* BaLa in P-3m1: PBEsol bulk modulus 15 GPa